bare Si(100), with buckled dimers (p(2×2)), I atom (bonded to Ti) of intact adsorbed TiI4, coverage 0.85 per nm² by r2SCAN ΔSCF on r2SCAN+rVV10 geometries (remark: not checked against measurements; at best metastable, as a reacted form is lower; a charge-transfer final state, so the main line may lie higher) -> core-level I 3d5/2 binding-energy shift (relative to I bonded to Ti in gaseous titanium tetraiodide) -1.97 eV, final-state (screening) part of the I 3d5/2 shift (relative to I bonded to Ti in gaseous titanium tetraiodide) -1.47 eV
ZrO2(-111) (monoclinic, clean surface), I atom (bonded to Zr of the surface; accepting an H bond from O) of reacted HI (split into I (on Zr) and H (on O)), 0.75 nm⁻² coverage by HSE06 ΔSCF on r2SCAN+rVV10 geometries (remark: not checked against measurements; other products may be lower) -> core-level I 3d5/2 binding-energy shift (relative to I bonded to H in gaseous HI) -3.52 eV
GaN(10-10) (clean surface), I atom (bonded to Si, and to Ga of the surface; one of 2 alike) of intact adsorbed SiH2I2, 1.01 nm⁻² coverage by HSE06 ΔSCF on r2SCAN+rVV10 geometries (remark: not checked against measurements; at best metastable, as a reacted form is lower) -> core-level I 3d5/2 binding-energy shift (relative to I bonded to Si in gaseous SiH2I2) -0.21 eV
pristine NiSi(010) in the Pnma setting with b as the smallest lattice parameter, I atom (bonded to Hf, and to Ni and Si of the surface) of intact adsorbed HfI4, 0.89 nm⁻² coverage by PBEsol ΔSCF on r2SCAN+rVV10 geometries (remark: not checked against measurements; the thin slab distorts; the surface is metastable, as it has a lower form; partly dissociated, with a bond stretched by over 18%; at best metastable, as a reacted form is lower) -> core-level I 3d5/2 binding-energy shift (relative to I bonded to Hf in gaseous HfI4, after adding the adsorbate-free surface's work function) -2.22 eV